We ran DFT (r2SCAN) on off-center Cl on the Mo site in molybdenum silicide (Mo$_5$Si$_3$) (No. 140) (Mo site, Wyckoff 4b) and found that its point-defect relaxation volume from a 192-site supercell calculation is 3.1 Å3, its separation between the defect atom and its nearest Mo neighbour is 2.38 Å, its Cl defect-atom offset from the site center, Δr is 0.90 Å and its Bader charge of the Cl defect atom is -0.80 e.

We ran DFT (r2SCAN) on an O atom (bonded to 2 In and 1 Ga; 3.45 Å from the defect) at an O vacancy holding two H (charge 0; as two H on metals; the missing O was bonded to 4 In; nearest metals In at 2.1 Å, In at 2.3 Å, In at 2.3 Å, In at 2.5 Å and Zn at 3.5 Å) in a-InGaZnO$_4$ at a low density of 5.53 g/cm³ (remark: such values missed their lab check; a learned potential made the glass; the structure isn't a minimum in HSE06) and found that its ¹⁷O NMR quadrupolar coupling parameter C_Q is 5.10 MHz and its electric field gradient asymmetry parameter is 0.05.

When wurtzite AlN alloyed with Ca and Hf at 8.33% and 8.33% of the cation sites, respectively ((0001) film, +3% epitaxial strain, one Al$_{40}$Ca$_4$Hf$_4$N$_{48}$ SQS supercell) is calculated with r²SCAN+rVV10, the N effective coordination number is 3.7 and the average bond length of N is 1.943 Å.

We ran PBEsol on HSE06 geometries on a P–C defect pair (P$_\text{Si}$–C$_\text{N}$) in β-Si$_3$N$_4$ (charge +1, spin 1/2, on the N site with 3 Si at a mean 1.73 Å, about Cs symmetry, nucleus: Si with 4 N at 1.73 to 1.75 Å, 3.4 Å from the atom with the most spin, mean of 2 alike) (remark: the isotropic part lacks core polarization) and found that its ²⁹Si isotropic hyperfine coupling constant is 2.67 MHz and its ²⁹Si anisotropic hyperfine parameter b (with A∥ = a + 2b) is -0.46 MHz.

We ran rev-vdW-DF2//r²SCAN+rVV10 on the reaction HfCl4 → HfCl3* + Cl* at a full inhibitor layer of iodoethane (bound by EtI → C2H5* + I*; 1.7 per nm²) on amorphous HfO$_2$ with 6.7×10¹⁴ OH/cm² (1.19 nm² surface unit cell) (remark: not checked against measurements; one patch of a glass that a learned potential made) and found that its transition-state energy relative to the separated reactants is -0.47 eV, its activation barrier from the adsorbed state is 0.92 eV, its increase in TS energy caused by the inhibitor, relative to the uninhibited surface, each at its best site is 1.29 eV and its ΔE$_r$ for forming the adsorbed products from the non-interacting reactants is -0.93 eV.

We ran optB88-vdW//rev-vdW-DF2 on AlH$_3$Cl* → AlH$_3$* + Cl* on Al/Ni-terminated NiAl(110) (remark: this method puts whole depositions too far uphill) and found that its reaction energy with each species adsorbed separately is 0.55 eV.

When an O vacancy near the SiO$_2$/Si(001) interface (model 2) (site in the amorphous SiO$_2$ film, 5.2 Å off interface 1, CN = 2 (Si)) is calculated with HISS (remark: one site in one model; shallow levels aren't counted), the charge state stable for all Fermi levels in the Si band gap is 0.00 e.

When the gas-phase dissociation Si(SiMe3)F3⁺ → Si(SiMe3)F2⁺ + F is calculated with ωB97M-V//ωB97X-D3(BJ) (remark: not checked against measurements), the ΔE of dissociation at 0 K is 3.97 eV.

We ran PBEsol on HSE06 geometries on substitutional Mo (Mo$_\text{Si}$) in diamond cubic Si (No. 227) (charge 0, spin 1, about Td symmetry, nucleus: Mo with 4 Si at 2.44 to 2.45 Å, part of the defect and with the most spin) and found that its Voronoi atomic spin population ρ is 1.538 electrons.

We ran DFT (PBEsol) on Mg2Ni3Si (R-3m) (remark: not checked against measurements) and found that its ρλ along the a axis at constant λ is 29.1 ×10⁻¹⁶ Ω m², its resistivity–mean free path product for transport along c, constant-λ approximation is 9.08 ×10⁻¹⁶ Ω m² and its product of bulk resistivity and electron mean free path, averaged over current directions, with constant mean free path is 16.8 ×10⁻¹⁶ Ω m².

We ran DFT (PBEsol) on a 4-atom Ru cluster on bare RuAl(110) (lowest form found, unreacted with the surface) (remark: the same calculation in r2SCAN+rVV10 missed its lab check) and found that its cluster binding energy per atom vs. separated adatoms on the surface (positive = bound) is 0.44 eV, its energy to remove one atom from the cluster as an isolated adatom is 1.01 eV, its energy per metal atom referenced to the bulk phase of the metal is 1.20 eV, its average energy per atom needed to remove all atoms of the cluster from the surface to vacuum as free atoms is 6.57 eV and its splitting energy into 2-atom + 2-atom adsorbed clusters is 1.15 eV.

We ran binary-encounter-Bethe (BEB) theory on Hartree-Fock orbitals with an ωB97M-V threshold on gaseous Hf(iPr)(OMe)3 (name: isopropyltrimethoxohafnium) (remark: not checked against measurements; Hartree-Fock's electronic state may differ from DFT's) and found that its Maxwellian EII rate coefficient at kT_e = 2 eV is 6.2e-16 m³/s, its Maxwellian EII rate coefficient at kT_e = 3 eV is 4.6e-15 m³/s, its Maxwellian EII rate coefficient at kT_e = 5 eV is 3e-14 m³/s and its Maxwellian EII rate coefficient at kT_e = 10 eV is 1.6e-13 m³/s.

When the AlCl3/Cu(111) adsorption system is calculated with detailed balance with unit sticking on optB88-vdW//rev-vdW-DF2 (remark: the same calculation in rev-vdW-DF2 missed its lab check on binding energies), the log10 of the desorption rate constant in s⁻¹ at 200 °C is 2.3, the log10 of the desorption rate constant in s⁻¹ at 300 °C is 4.5 and the log10 of the desorption rate constant in s⁻¹ at 400 °C is 6.1.

We ran r²SCAN on r²SCAN+rVV10 geometries on intact adsorbed H2S on bare NiSi(010), in the setting Pnma, whose b is the shortest axis (coverage 0.89 per nm²) (remark: the thin slab distorts; the surface is metastable, as it has a lower form; at best metastable, as a reacted form is lower; a bond of the surface opens) and found that its adsorbate-modified work function is 4.10 eV.

We ran HSE06 (partly with r²SCAN force constants) + T-matrix and Boltzmann transport on Si on C's site in C (Fd-3m) (neutral, 1e20 defects/cm³) (remark: the same calculation in r2SCAN missed its lab check) and found that its average inverse phonon lifetime due to defects at 4 THz is 0.15 ns⁻¹, its average inverse phonon lifetime due to defects at 6 THz is 0.85 ns⁻¹, its average inverse phonon lifetime due to defects at 8 THz is 3.4 ns⁻¹, its average inverse phonon lifetime due to defects at 12 THz is 77 ns⁻¹, its average inverse phonon lifetime due to defects at 16 THz is 160 ns⁻¹ and its average inverse phonon lifetime due to defects at 24 THz is 91 ns⁻¹.

When N on O's site next to Zn on Sn's site in rutile SnO2 (P42/mnm) (charge +3) is calculated with DFT (r2SCAN), the O Bader charge (one atom, 1.9 Å from the defect center) is -0.70 e, the O Bader charge (one atom, 2.0 Å from the defect center) is -0.70 e, the O Bader charge (one atom, 2.1 Å from the defect center) is -1.25 e, the O Bader charge (one atom, 2.2 Å from the defect center) is -1.25 e, the O Bader charge (one atom, 2.6 Å from the defect center) is -1.25 e and the Sn Bader charge (one atom, 3.0 Å from the defect center) is 2.50 e.

We ran LAK on r²SCAN geometries on an O atom (bonded to 3 In and 1 Ga; to 3 In and 1 Zn without the defect; 3.89 Å from the defect) at an O vacancy holding one H (charge -1; as H on metal; the missing O was bonded to 1 In, 1 Ga and 2 Zn; nearest metals Zn at 2.1 Å, In at 2.3 Å, Zn at 2.3 Å, Ga at 2.5 Å and Ga at 3.4 Å) in amorphous mixed oxide of indium, gallium and zinc in the atomic proportions 1:1:2 (remark: such values missed their lab check; a learned potential made the glass; metals trap two of the electrons, and in HSE06 such forms are almost never as stable as charge +1; includes a lasting rearrangement of the glass) and found that its ¹⁷O NMR quadrupolar coupling parameter C_Q is 2.27 MHz.

When dissociative electron capture by gaseous Ru(NH$_2$)$_2$ to form the Ru(NH$_2$)⁻ anion and neutral NH$_2$ is calculated with B2GP-PLYP-D3(BJ)//ωB97X-D3(BJ) (remark: not checked against measurements; a ground state's spin is unsure), the thermochemical threshold E$_{th}$(0 K) is 2.48 eV.

When the gas-phase dissociation WOCl4(OMe2)⁻ → WCl4(OMe2) + O⁻ is calculated with ωB97M-V//ωB97X-D3(BJ) (remark: not checked against measurements), the ΔE of dissociation at 0 K is 7.74 eV.

When gaseous Al(iPr)Cl2 (name: dichloro(isopropyl)aluminium) is calculated with r²SCAN-D4//ωB97X-D3(BJ) (remark: not checked against measurements), the EA_ad is 1.04 eV and the anion VDE is 2.02 eV.

When the reaction ZnCl2(PMe3)2* + 2 H* (on O) → Zn vacancy holding 2 H + ZnCl2(PMe3)2(g) at a top Zn atom (originally bonded to 3 O) on clean wurtzite ZnO(10$\bar{1}$0) surface (surface unit cell of 1.34 nm²) is calculated with RPBE//r²SCAN+rVV10 (remark: not checked against measurements; a state may be metastable), the etch product desorption energy is 1.04 eV.

We ran optB88-vdW on rev-vdW-DF2 geometries on an ordered monolayer of the alkyne C14H26 (R-C≡CH → RCC* + ½ H2, R = dodecyl) on (0001) face of bare cobalt (3.81 molecules/nm², 1 per cell) (remark: not checked against measurements; noisy by about 0.05 eV) and found that its Φ$_{bare}$ is 5.23 eV.

We ran PBE0-D3(BJ)/SMD//B3LYP-D4 on OH⁻-induced splitting of Si(NH$_2$)$_3$-N(CH$_3$)$_2$ (SiCN model cluster) at its Si–N bond under aqueous conditions (3 added explicit waters, c(etchant) = 1 mol/L, along the associative path) (remark: this method missed its lab check; in ωB97M-V/SMD it lies below a neighboring minimum, so is no barrier from that side) and found that its TS2 free energy referenced to the free reactants (H-transfer step, T = 25 °C) is 39.0 kJ mol⁻¹.

We ran scalar-relativistic r²SCAN on an isolated pair of neutral Mn and I atoms (lowest electronic state found, spin-unrestricted) and found that its expectation value of S² at a separation of 1.3 Å is 6.01, its expectation value of S² at a separation of 1.4 Å is 6.02, its expectation value of S² at a separation of 1.5 Å is 6.02, its expectation value of S² at a separation of 1.6 Å is 6.02, its expectation value of S² at a separation of 1.8 Å is 6.03 and its expectation value of S² at a separation of 2 Å is 6.14.